Calculated properties

DFT-r2SCAN predicts that AlN with dual cation substitution by Zn (16.7%) and Si (16.7%) in the layered-hexagonal (h-BN-type) phase, layers held planar (σ = 0, single SQS configuration, Al₃₂Zn₈Si₈N₄₈) (remark: not checked against measurements) has a lattice parameter a of 3.283 angstrom and a lattice parameter c of 4.217 angstrom.